A neutral missing La atom (6-fold site) in La5Ga2Sn in I4/mcm, #140 (32-atom supercell, elemental reference states) was studied in DFT-HSE06 (remark: doubtful: it includes the strain energy of another functional's geometry), where its energy of formation equals 1.8 eV.